- C-on-O substitutional defect near the amorphous Al2O3/amorphous InGa3Zn2O8 heterointerface, 1.8 Å into the amorphous InGa3Zn2O8 from interface 1: TASK (remark: one site in one model; shallow levels aren't counted; includes a wider rearrangement of the stack; its depth differs with its charge) q(E_F = E_VBM), a-InGa3Zn2O8 6 e, q at E_F = E_CBM of amorphous InGa3Zn2O8 2 e
- O interstitial near the amorphous HfO2/amorphous InGa3Zn2O8 interface, 0.0 Å into the amorphous HfO2 from interface 2, bonded to 2 O at charge +2, bonded to 2 Hf + 1 In + 1 Zn at charge -2: HISS (remark: one site in one model; shallow levels aren't counted; includes a wider rearrangement of the stack; the defect moves or rebonds away from this site; its depth differs with its charge) q(E_F = E_VBM), a-InGa3Zn2O8 2 e, q at E_F = E_CBM of amorphous InGa3Zn2O8 -2 e